Relaxed structures from a DFT study of Bi on As's site at the As core of the Frank partial of vacancy type in GaAs (F-43m)

They can include metastable forms and reference structures, such as a clean host or a free molecule. Learned potentials proposed many of the starting structures, and made any amorphous part.

The defect in the dipole's cell (As307BiGa308), relaxed in r2SCAN:
616
Lattice="21.3215 -21.2769 -1.8854 20.0624 21.2769 1.9412 0 0 16.0337" pbc="T T T"
Ga 10.269 -3.691 -0.082
Ga 23.969 -14.353 0.045
As 24 -11.889 0.048
Ga 26.331 -11.068 0.031
As 26.31 -8.601 0.042
As 19.392 -8.514 0.046
Ga 21.716 -7.771 0.047
Ga 28.537 -7.587 0.034
Ga 14.821 -7.412 0.032
Ga 7.86 -6.672 0.028
As 21.717 -5.324 0.037
As 28.504 -5.183 0.035
As 14.851 -4.979 0.02
Ga 24.018 -4.558 0.039
Ga 17.198 -4.354 0.03
As 7.9 -4.206 0.015
Ga 3.352 -2.995 0.019
As 24.106 -2.122 0.027
As 17.253 -1.933 0.033
Ga 29.538 -1.691 0.036
Ga 19.567 -1.187 0.03
Ga 26.366 -1.227 0.015
Ga 12.686 -0.855 0.003
As 3.491 -0.517 0.033
As 37.714 -0.36 0.041
As 19.111 -18.351 0.08
Ga 21.499 -17.59 0.08
As 21.604 -15.128 0.059
Ga 16.955 -14.115 0.065
As 17.015 -11.651 0.055
Ga 19.362 -10.964 0.055
Ga 12.437 -10.425 0.061
As 12.453 -7.971 0.065
As 33.074 -7.436 0.075
Ga 35.28 -6.255 0.074
Ga 30.554 -3.869 0.051
As 35.285 -3.73 0.061
Ga 37.644 -2.855 0.056
As 12.759 1.44 0.757
As 11.547 4.746 1.637
Ga 13.947 5.248 1.941
As 15.935 -8.284 2.049
Ga 25.17 -7.784 2.049
As 8.963 -7.59 2.037
Ga 18.283 -7.641 2.049
Ga 11.313 -6.99 2.038
As 25.16 -5.329 2.043
As 18.304 -5.203 2.039
As 11.329 -4.507 2.029
Ga 20.619 -4.471 2.041
Ga 27.41 -4.377 2.043
Ga 13.741 -4.163 2.042
As 4.506 -3.861 2.022
Ga 6.892 -3.197 2.037
As 20.692 -2.032 2.029
As 27.724 -1.946 2.035
As 13.72 -1.772 2.042
Ga 23 -1.263 2.033
Ga 16.087 -1.095 2.01
As 7.166 -0.689 2.048
As 34.07 -0.303 2.037
Ga 4.81 0.292 2.002
Ga 38.955 0.447 2.042
Ga 31.877 0.991 2.022
As 22.985 1.165 2.018
As 16.256 1.301 2.004
Ga 25.293 1.945 2.017
Ga 18.523 2.088 2.004
As 4.96 2.793 1.977
As 32.159 3.472 2.009
Ga 7.364 3.568 2.011
Ga 34.545 4.024 2.013
As 25.296 4.351 2.005
As 18.505 4.517 1.983
Ga 27.643 4.915 2.005
Ga 20.802 5.292 1.991
As 7.305 6.149 2.012
As 34.659 6.508 2
As 27.726 7.347 1.992
As 14.1 7.658 2.007
As 20.843 7.729 1.982
Ga 30.106 7.849 1.995
Ga 23.158 8.464 1.985
Ga 16.341 8.582 2.005
As 9.513 10.077 1.99
As 30.13 10.304 1.984
As 23.187 10.905 1.975
As 16.319 11.026 1.976
Ga 11.698 11.348 1.986
Ga 25.527 11.58 1.977
Ga 18.621 11.856 1.976
As 25.559 14.025 1.964
As 18.643 14.312 1.96
Ga 20.98 15.086 1.962
As 21.044 17.544 1.95
As 22.68 -18.42 2.089
Ga 17.943 -17.5 2.083
As 25.088 -15.159 2.085
As 18.075 -15.023 2.068
Ga 20.439 -14.289 2.066
Ga 27.411 -14.295 2.101
As 20.499 -11.827 2.059
As 27.482 -11.784 2.074
As 13.559 -11.351 2.055
Ga 22.84 -11.063 2.057
Ga 15.913 -10.734 2.058
Ga 29.658 -10.522 2.094
As 22.858 -8.603 2.051
As 29.746 -8.077 2.076
Ga 31.896 -6.746 2.074
As 31.886 -4.242 2.061
Ga 34.059 -2.926 2.056
Ga 9.321 7.619 2.229
As 12.6 1.681 3.255
Ga 14.958 2.099 3.885
As 17.504 17.589 3.949
Ga 19.873 18.385 3.95
As 19.97 20.863 3.935
Ga 12.445 -10.41 4.042
As 12.458 -7.956 4.019
Ga 7.871 -6.655 4.044
As 21.722 -5.327 4.047
Ga 17.197 -4.338 4.038
As 7.919 -4.182 4.046
Ga 3.355 -2.97 4.014
As 24.107 -2.128 4.044
As 17.245 -1.916 4.009
Ga 29.54 -1.691 4.011
Ga 19.56 -1.18 4.017
Ga 26.366 -1.233 4.048
Ga 12.718 -0.644 4.014
As 3.501 -0.484 3.985
As 37.713 -0.359 4.045
Ga 1.162 0.385 3.982
As 30.537 0.501 4.031
Ga 35.364 0.513 4.032
As 26.395 1.147 4.034
As 19.553 1.253 4.039
Ga 21.854 2.007 4.018
As 8.591 2.826 4.009
As 35.622 3.042 4.022
Ga 3.748 3.642 3.978
As 28.735 4.111 4.028
Ga 10.755 4.372 3.999
As 21.899 4.441 4.002
As 15.098 4.505 3.953
Ga 31.124 4.471 4.026
Ga 24.209 5.182 4.021
Ga 17.372 5.339 3.976
As 31.217 6.926 4.004
Ga 33.583 7.467 4.008
As 24.271 7.61 3.989
As 17.459 7.771 3.998
Ga 12.814 8.235 3.988
Ga 26.612 8.26 3.975
Ga 19.75 8.575 3.997
As 12.88 10.69 3.988
As 26.646 10.693 3.975
As 19.759 11.023 3.98
Ga 29.02 11.229 3.986
Ga 15.121 11.759 3.977
Ga 22.083 11.783 3.98
As 15.148 14.242 3.963
As 22.125 14.238 3.968
Ga 24.478 14.946 3.973
Ga 17.467 15.118 3.961
As 19.109 -18.354 4.092
Ga 21.494 -17.595 4.096
As 21.573 -15.132 4.087
Ga 23.921 -14.351 4.094
Ga 16.959 -14.12 4.072
As 23.973 -11.887 4.078
As 17.02 -11.656 4.061
As 30.832 -11.185 4.095
Ga 19.369 -10.967 4.067
Ga 26.286 -11.044 4.084
As 26.293 -8.583 4.071
As 19.397 -8.516 4.055
Ga 21.723 -7.775 4.059
Ga 28.51 -7.554 4.088
Ga 14.825 -7.401 4.061
As 33.072 -7.429 4.08
Ga 35.279 -6.255 4.075
As 28.49 -5.16 4.067
As 14.852 -4.967 4.061
Ga 24.025 -4.566 4.052
Ga 30.553 -3.869 4.069
As 35.282 -3.73 4.059
Ga 10.281 -3.628 4.124
Ga 37.641 -2.855 4.063
Ga 8.339 0.219 4.109
As 10.675 6.928 4.082
As 10.386 -1.195 4.753
Ga 28.611 1.823 4.789
As 8.985 -7.592 6.041
Ga 11.366 -7.1 6.045
As 18.299 -5.206 6.042
As 11.413 -4.667 6.033
Ga 20.613 -4.474 6.047
Ga 13.742 -4.002 6.034
As 4.486 -3.851 6.02
Ga 6.853 -3.146 6.022
As 20.662 -2.038 6.033
As 13.85 -1.548 6.019
Ga 22.974 -1.272 6.04
Ga 16.2 -1.033 6.023
As 6.954 -0.595 6.011
As 34.13 -0.335 6.046
Ga 4.679 0.346 6.004
Ga 31.936 0.869 6.033
As 22.939 1.156 6.021
As 16.029 1.37 6.006
Ga 25.217 1.907 6.023
Ga 18.366 2.107 6.012
As 4.94 2.831 5.987
As 32.158 3.407 6.018
As 11.98 3.564 5.991
Ga 7.344 3.67 5.988
Ga 34.532 4.014 6.025
As 25.331 4.335 6.009
As 18.48 4.531 5.998
Ga 13.886 5.087 5.986
Ga 27.665 5.052 6.009
Ga 20.788 5.282 6.003
As 7.32 6.227 5.976
As 34.661 6.5 6.014
As 27.714 7.447 5.998
As 14.007 7.527 5.971
Ga 9.433 7.631 5.983
As 20.866 7.723 5.994
Ga 30.111 7.868 6.002
Ga 16.258 8.518 5.983
Ga 23.176 8.47 5.995
As 30.14 10.32 5.992
As 23.198 10.911 5.984
As 16.291 10.978 5.977
Ga 11.676 11.364 5.976
Ga 25.542 11.571 5.986
Ga 18.599 11.837 5.978
As 25.574 14.025 5.977
As 18.633 14.299 5.966
Ga 20.975 15.085 5.966
As 21.046 17.548 5.954
As 22.684 -18.419 6.105
Ga 17.941 -17.499 6.094
As 25.114 -15.156 6.1
As 18.069 -15.021 6.086
Ga 20.429 -14.289 6.094
Ga 27.451 -14.295 6.099
As 20.498 -11.826 6.08
As 27.485 -11.787 6.098
As 13.548 -11.331 6.06
Ga 22.838 -11.06 6.091
Ga 15.912 -10.752 6.064
Ga 29.675 -10.564 6.117
As 22.857 -8.6 6.073
As 15.939 -8.309 6.052
As 29.755 -8.109 6.093
Ga 25.168 -7.782 6.086
Ga 18.281 -7.643 6.055
Ga 31.894 -6.754 6.086
As 25.161 -5.327 6.067
Ga 27.411 -4.374 6.082
As 31.886 -4.245 6.075
Ga 34.073 -2.945 6.066
As 27.745 -1.946 6.06
Ga 38.961 0.443 6.051
As 10.383 -1.194 7.284
Ga 28.61 1.823 7.262
Ga 10.279 -3.625 7.934
Ga 8.34 0.224 7.908
As 10.665 6.941 7.896
As 19.995 20.869 7.943
Ga 14.822 -7.403 8.038
Ga 7.871 -6.654 8.032
As 14.849 -4.968 8.013
Ga 17.195 -4.338 8.041
As 7.919 -4.182 8.005
Ga 3.359 -2.969 8.024
As 24.103 -2.12 8.046
As 17.244 -1.916 8.043
Ga 29.54 -1.692 8.049
Ga 19.559 -1.18 8.044
Ga 26.362 -1.226 8.041
Ga 12.716 -0.646 8.017
As 3.504 -0.483 8.027
Ga 1.164 0.385 8.018
As 30.534 0.503 8.031
As 26.393 1.154 8.02
As 19.554 1.252 7.991
Ga 21.855 2.007 8.02
As 8.592 2.838 7.975
As 35.622 3.038 8.03
Ga 3.753 3.645 7.994
As 28.734 4.118 7.995
Ga 10.742 4.411 7.953
As 21.901 4.441 8.008
As 15.106 4.497 8.021
Ga 31.125 4.471 8.005
Ga 24.211 5.182 7.995
Ga 17.377 5.338 8.018
As 31.217 6.927 8.005
Ga 33.579 7.481 8.011
As 24.276 7.61 8.001
As 17.449 7.77 7.978
Ga 12.818 8.224 7.952
Ga 26.617 8.259 8.02
Ga 19.744 8.576 7.984
As 12.878 10.682 7.964
As 26.648 10.691 8
As 19.757 11.023 7.98
Ga 29.02 11.229 7.995
Ga 15.116 11.759 7.971
Ga 22.082 11.784 7.983
As 15.147 14.245 7.965
As 22.122 14.24 7.972
Ga 24.473 14.953 7.971
Ga 17.467 15.121 7.966
As 17.507 17.592 7.954
Ga 19.88 18.392 7.956
As 19.11 -18.352 8.101
Ga 21.497 -17.591 8.107
As 21.596 -15.129 8.101
Ga 23.958 -14.353 8.116
Ga 16.954 -14.117 8.087
As 23.999 -11.889 8.102
As 17.015 -11.654 8.074
Ga 26.33 -11.066 8.132
Ga 19.361 -10.964 8.078
Ga 12.439 -10.419 8.073
As 26.31 -8.601 8.097
As 19.392 -8.513 8.064
As 12.454 -7.963 8.073
Ga 21.715 -7.769 8.071
Ga 28.542 -7.596 8.122
As 33.075 -7.45 8.084
Ga 35.278 -6.263 8.085
As 21.716 -5.323 8.055
As 28.508 -5.191 8.089
Ga 24.016 -4.556 8.064
Ga 30.554 -3.871 8.086
As 35.284 -3.736 8.075
Ga 37.641 -2.858 8.071
As 37.712 -0.362 8.058
Ga 35.363 0.51 8.057
Ga 14.969 2.093 8.125
As 12.611 1.686 8.757
Ga 9.447 7.565 9.868
As 14.083 7.659 9.95
As 8.964 -7.589 10.043
Ga 11.313 -6.99 10.047
As 18.3 -5.201 10.047
As 11.328 -4.507 10.033
Ga 13.74 -4.16 10.027
As 4.505 -3.862 10.024
Ga 6.892 -3.199 10.009
As 20.688 -2.029 10.04
As 13.72 -1.767 9.999
Ga 22.994 -1.258 10.048
Ga 16.089 -1.095 10.039
As 7.167 -0.691 9.972
Ga 4.812 0.292 10.008
Ga 31.877 0.99 10.039
As 22.984 1.169 10.028
As 16.263 1.302 10.015
Ga 25.291 1.949 10.032
Ga 18.529 2.087 10.023
As 4.965 2.794 9.998
As 32.159 3.47 10.026
Ga 7.367 3.575 9.972
Ga 34.545 4.022 10.031
As 25.296 4.354 10.017
As 18.511 4.517 10.016
Ga 27.644 4.916 10.019
Ga 13.997 5.257 10.035
Ga 20.808 5.294 10.015
As 7.359 6.154 9.966
As 34.658 6.507 10.019
As 27.729 7.348 10.009
As 20.853 7.732 9.994
Ga 30.109 7.848 10.011
Ga 23.166 8.469 10
Ga 16.332 8.584 9.971
As 9.538 10.028 9.999
As 30.133 10.304 9.999
As 23.194 10.912 9.99
As 16.313 11.025 9.977
Ga 11.697 11.333 9.971
Ga 25.534 11.589 9.991
Ga 18.619 11.858 9.98
As 25.57 14.037 9.976
As 18.644 14.314 9.972
Ga 20.983 15.093 9.974
As 21.05 17.553 9.963
As 22.692 -18.425 10.108
Ga 17.941 -17.501 10.103
As 25.169 -15.178 10.114
As 18.071 -15.024 10.092
Ga 27.546 -14.36 10.111
Ga 20.433 -14.291 10.098
As 20.493 -11.827 10.085
As 27.564 -11.842 10.132
As 13.555 -11.352 10.067
Ga 22.832 -11.059 10.093
Ga 15.908 -10.734 10.071
As 22.854 -8.6 10.078
As 15.931 -8.284 10.056
As 29.797 -8.199 10.113
Ga 25.165 -7.778 10.089
Ga 18.278 -7.639 10.062
Ga 31.897 -6.78 10.095
As 25.156 -5.324 10.07
Ga 20.613 -4.467 10.055
Ga 27.407 -4.371 10.078
As 31.895 -4.267 10.079
Ga 34.06 -2.934 10.072
As 27.722 -1.942 10.062
As 34.069 -0.308 10.053
Ga 38.954 0.446 10.057
Ga 29.821 -10.692 10.238
As 11.588 4.726 10.351
As 12.775 1.437 11.245
As 10.893 6.78 11.646
Ga 15.055 2.119 11.936
Ga 11.011 2.961 11.942
As 19.97 20.863 11.948
As 12.455 -7.965 12.029
Ga 7.861 -6.674 12.049
As 7.901 -4.207 12.037
Ga 3.349 -2.995 12.019
As 17.253 -1.931 12.022
Ga 29.54 -1.698 12.027
Ga 19.566 -1.185 12.034
Ga 12.687 -0.853 12.036
As 3.488 -0.517 11.977
Ga 1.161 0.38 11.994
As 30.538 0.496 12.048
Ga 35.363 0.51 12.048
As 26.394 1.151 12.048
Ga 21.866 2.007 12.034
As 8.533 2.513 11.967
As 35.62 3.04 12.04
Ga 3.768 3.62 12.003
As 28.734 4.108 12.043
As 21.914 4.441 12.018
As 15.116 4.513 12.038
Ga 31.123 4.469 12.042
Ga 24.22 5.184 12.036
Ga 17.404 5.342 12.023
As 31.215 6.925 12.022
Ga 33.58 7.467 12.023
As 24.271 7.612 12.007
As 17.45 7.775 11.983
Ga 12.9 8.293 11.951
Ga 26.612 8.262 11.991
Ga 19.747 8.575 11.999
As 12.886 10.732 11.992
As 26.646 10.694 11.989
As 19.754 11.024 11.989
Ga 29.021 11.229 11.998
Ga 15.13 11.768 11.98
Ga 22.079 11.782 11.991
As 15.156 14.249 11.974
As 22.124 14.238 11.979
Ga 24.477 14.945 11.982
Ga 17.472 15.122 11.974
As 17.507 17.591 11.962
Ga 19.874 18.386 11.963
As 19.114 -18.354 12.109
Ga 21.502 -17.598 12.111
As 21.602 -15.135 12.1
Ga 23.965 -14.362 12.102
Ga 16.95 -14.119 12.09
As 23.992 -11.895 12.092
As 17.01 -11.654 12.077
Ga 26.32 -11.075 12.096
Ga 19.357 -10.964 12.083
Ga 12.442 -10.416 12.056
As 26.311 -8.605 12.085
As 19.388 -8.514 12.069
Ga 21.711 -7.769 12.075
Ga 28.543 -7.591 12.091
Ga 14.822 -7.408 12.067
As 33.096 -7.426 12.094
Ga 35.291 -6.248 12.089
As 21.713 -5.323 12.062
As 28.506 -5.189 12.075
As 14.851 -4.975 12.054
Ga 24.013 -4.555 12.068
Ga 17.198 -4.351 12.052
Ga 30.557 -3.876 12.08
Ga 10.271 -3.696 12.142
As 35.29 -3.727 12.075
Ga 37.646 -2.851 12.078
As 24.1 -2.12 12.058
Ga 26.36 -1.228 12.063
As 37.715 -0.357 12.062
Ga 8.226 0.028 12.1
As 19.568 1.246 12.05
As 10.345 -1.276 12.774
Ga 28.613 1.819 12.803
Ga 9.937 5.96 13.774
As 7.429 5.887 13.949
Ga 29.816 -10.666 13.994
As 4.454 -3.893 14.037
Ga 6.822 -3.244 14.04
As 13.865 -1.631 14.039
Ga 16.214 -1.075 14.042
As 6.889 -0.737 14.027
Ga 4.631 0.253 14.02
Ga 31.936 0.868 14.049
As 22.944 1.157 14.04
As 16.071 1.331 14.029
Ga 25.221 1.909 14.04
Ga 18.406 2.095 14.032
As 4.933 2.713 14.002
Ga 7.351 3.402 13.998
As 32.155 3.406 14.035
Ga 34.529 4.013 14.041
As 11.556 4.072 14
As 25.336 4.336 14.027
As 18.517 4.52 14.02
Ga 27.668 5.051 14.024
Ga 13.851 5.154 14.011
Ga 20.817 5.283 14.022
As 34.654 6.5 14.031
As 27.712 7.447 14.015
As 14.033 7.588 13.975
As 20.851 7.724 14.008
Ga 30.108 7.869 14.018
Ga 16.295 8.537 13.981
Ga 23.165 8.468 14.01
As 9.803 9.76 14.015
As 30.136 10.32 14.008
As 23.188 10.907 13.999
As 16.294 10.996 13.992
Ga 11.649 11.371 13.993
Ga 25.533 11.563 14
Ga 18.601 11.84 13.991
As 25.562 14.013 13.99
As 18.634 14.301 13.981
Ga 20.973 15.079 13.98
As 21.041 17.539 13.967
As 22.695 -18.424 14.117
Ga 17.941 -17.499 14.108
As 25.195 -15.175 14.081
As 18.07 -15.02 14.096
Ga 20.433 -14.29 14.095
Ga 27.586 -14.35 14.075
As 20.494 -11.826 14.087
As 27.569 -11.834 14.067
As 13.544 -11.331 14.077
Ga 22.832 -11.058 14.087
Ga 15.906 -10.749 14.081
As 22.854 -8.598 14.078
As 15.932 -8.305 14.068
As 29.793 -8.181 14.08
Ga 25.166 -7.779 14.077
As 8.973 -7.599 14.059
Ga 18.276 -7.647 14.073
Ga 11.361 -7.136 14.062
Ga 31.897 -6.77 14.092
As 25.158 -5.324 14.07
As 18.297 -5.212 14.06
As 11.414 -4.713 14.051
Ga 20.609 -4.476 14.064
Ga 27.409 -4.371 14.07
As 31.892 -4.256 14.086
Ga 13.752 -4.073 14.052
Ga 34.074 -2.948 14.081
As 20.664 -2.04 14.052
As 27.745 -1.944 14.06
Ga 22.975 -1.27 14.058
As 34.13 -0.337 14.062
Ga 38.964 0.443 14.068
As 10.341 -1.274 15.3
Ga 28.612 1.824 15.276
Ga 8.223 0.039 15.952
Ga 1.163 0.38 16.039
As 30.534 0.503 16.047
As 19.566 1.244 16.018
As 26.396 1.153 16.037
Ga 21.865 2.005 16.041
As 8.527 2.527 16.043
As 35.622 3.039 16.046
Ga 3.773 3.622 15.997
As 28.734 4.118 16.013
As 21.913 4.438 16.029
As 15.102 4.507 15.99
Ga 31.124 4.471 16.023
Ga 24.219 5.181 16.015
Ga 17.389 5.342 16.008
As 31.214 6.928 16.022
Ga 33.575 7.481 16.028
As 24.268 7.608 16.018
As 17.427 7.774 16.007
Ga 26.61 8.256 16.037
Ga 13.05 8.424 16.015
Ga 19.729 8.569 16.006
As 26.64 10.686 16.016
As 12.929 10.822 15.996
As 19.744 11.016 15.999
Ga 29.012 11.224 16.012
Ga 15.166 11.819 16.004
Ga 22.069 11.769 16.001
As 22.105 14.221 15.99
As 15.17 14.286 15.987
Ga 24.453 14.921 15.989
Ga 17.486 15.14 15.986
As 17.517 17.606 15.972
Ga 19.887 18.394 15.973
As 20 20.869 15.959
Ga 35.364 0.511 16.073
Ga 15.043 2.114 16.115
Ga 11.002 2.996 16.094
Bi 10.749 7.019 16.12
